First-principles data

K4Ag3AuZr2S8 in C2 (under uniaxial strain of +1.6% in the [001] direction, other dimensions fixed) was studied in r2SCAN (remark: doubtful), where its m_h* (harmonic average over directions) equals 0.781 m0. B2 MgO (at 16 GPa) was studied in LMBJ, where its m_h* (harmonic average over directions) equals 1.095 m0. PbGeAs2O8 in C2/m was studied in revTPSS (remark: doubtful), where its m_h* (harmonic average over directions) equals 1.780 m0. Within PBEsol, ordered CuGa0.5Al0.5S2 in I-4 (uniaxial strain ∥ [110]: +3%) is found to have a m_h* (harmonic average over directions) of 0.506 m0, a strain energy of 4.869 meV atom⁻¹ and a uniaxial stress (+ tensile, − compressive) of 2.930 GPa. Within MS1, SiH8 in I-4m2 (remark: doubtful) is found to have a m_h* (harmonic average over directions) of 4.360 m0. Within r²SCAN+rVV10, C10H10O2S2 in C2/c (biaxial ε_∥ = -1.5%, (010) plane) (remark: doubtful) is found to have a m_h* (harmonic average over directions) of 3.552 m0. Within r2SCAN, Sr2ScBiSn2O9 in Cmmm is found to have a m_h* (harmonic average over directions) of 1.382 m0 and a median of the optical transition energies of 7.097 eV. ordered AgCd0.5Zn1.5GaS4 in P1 was studied in LDA, where its m_h* (harmonic average over directions) equals 0.446 m0.